crystal  system  theory  remark  diffusion barrier for 10 Å of travel starting at the global-minimum site [eV]
lithium interstitial in amorphous HfAl2O5  charge state q = +1, arithmetic mean over cells  r2SCAN+rVV10 on r2SCAN geometries  not checked against measurements; a learned potential made the glass  1.85
nickel interstitial in amorphous Zn2SiO4  charge state q = +2, arithmetic mean over cells  DD-PBE0 on r2SCAN geometries  not checked against measurements; a learned potential made the glass  2.56
silver interstitial in amorphous Si2N2O  charge state q = +1, arithmetic mean over cells  PBEsol on r2SCAN geometries  not checked against measurements; a learned potential made the glass; the guest binds to a flaw of the glass in some cells  2.14
cobalt interstitial in amorphous GeSe  charge state q = 0, arithmetic mean over cells  PBEsol on r2SCAN geometries  not checked against measurements; a learned potential made the glass; an electronic state is unsure; a lower path may be missing  1.69
an extra La atom in amorphous SnO2  charge +3, mean over cells  PBEsol on r2SCAN geometries  not checked against measurements; a learned potential made the glass  4.48
Ir dissolved interstitially in a-Si:H with 10% H  charge state q = 0, arithmetic mean over cells  PBEsol on r2SCAN geometries  not checked against measurements; a learned potential made the glass; a lower path may be missing; a saddle is unconfirmed  2.09
an extra Sc atom in hydrogenated amorphous silicon nitride (SiN:H) with 20% H  charge +1, mean over cells  r2SCAN+rVV10 on r2SCAN geometries  not checked against measurements; the glass is a bond-switching model; a lower path may be missing; the guest binds to a flaw of the glass in some cells  3.78
extra Ir atom in porous OSG (SiCOH) with CH3:Si = 2:3  charge state q = 0, arithmetic mean over cells  PBEsol on r2SCAN geometries  not checked against measurements; the glass is a bond-switching model; a saddle is unconfirmed  1.90
an extra K atom in amorphous TeO2  charge +1, mean over cells  DD-PBE0 on r2SCAN geometries  not checked against measurements; a learned potential made the glass; a lower path may be missing  1.70
an extra Ti atom in silicon-rich hydrogenated amorphous silicon nitride (SiN:H) with 13% H  charge +1, mean over cells  DFT (r2SCAN)  not checked against measurements; the glass is a bond-switching model  3.06
an extra La atom in amorphous SiOₓ with x = 1.75  charge +1, mean over cells  r2SCAN+rVV10 on r2SCAN geometries  not checked against measurements; the glass is a bond-switching model; a lower path may be missing  2.93